rhombohedral antimony(III) telluride (R-3m) (tetradymite structure, uniaxial tension along [10-10], other stresses relaxed) was studied in r2SCAN+rVV10 (remark: not checked against measurements; approximate; only a few wavevectors were tested), where its soft-phonon-limited theoretical strength (true stress) equals 2.86 GPa and its tensile engineering strain at first instability equals 5.5 %.